Within PBEsol, CdB₂O₄ (I4/m, #87) (-2.4% uniaxial strain parallel to [001]) is found to have a hole mass (harmonic mean over directions) of 1.443 m_e, an energy relative to the unstrained cell of 7.616 meV/atom and a uniaxial stress, positive in tension of -9.414 GPa.
Within SG4, AgCu₂SbSe₄ (I4̄2m, #121) is found to have a density of states within about 0.2 eV of the Fermi level of 0.191 states/eV per atom.
ordered TiS₁.₅Se₀.₅ (Pm, #6) was studied in r2SCAN+D3(BJ), where its density of states within about 0.2 eV of the Fermi level equals 0.108 states/eV per atom.
MgCdSi2As4 (Aem2) was studied in PBE0 (remark: doubtful: it includes the strain energy of another functional's geometry), where its energy relative to the I-4 order equals 55.13 meV/atom.
BiSeI (P2₁/m, #11) (under biaxial strain of +0.5% in the (100) plane) was studied in r2SCAN+D3(BJ), where its mean electron mass equals 0.26 m_e.
Within PBEsol, Mn₂Fe₃Pd₃ (R3̄m, #166) (remark: not the ground state) is found to have a density of states within about 0.2 eV of the Fermi level of 0.856 states/eV per atom, a spin polarisation near the Fermi level of -33.76 % and a largest spin moment on one atom of 3.334 μB.
Ta₃Cu₅ (P4/mmm, #123) (under biaxial strain of +0.8% in the (001) plane) was studied in PBEsol (remark: doubtful), where its energy relative to the unstrained cell equals 1.096 meV/atom.
Within HISS, HfZrV6Ge4 (Amm2) (on the lattice of HfZrTi6Ge4) is found to have a density of states within about 0.4 eV of the Fermi level of 0.310 states/eV per atom.
NiTa₂Se₆ (C2/m, #12) (P = 2 GPa) was studied in r2SCAN+rVV10, where its volume equals 21 Å³/atom.
Cs2CoSeSF (Cm) (+2% uniaxial strain along [11-20]) was studied in PBEsol, where its energy relative to the unstrained cell equals 1.880 meV/atom and its uniaxial stress, positive in tension equals 1.332 GPa.
Within vdW-DF, C₁₂H₈AgN₅Se₃ (C2, #5) is found to have a computed band gap of 0.5 eV.
Within G0W0+BSE, Na₄HF₃ (Pm3̄m, #221) is found to have a binding energy of the lowest direct exciton of 1.666 eV, an energy of the lowest bright exciton of 7.741 eV and a refractive index at 589 nm with excitons of 1.439.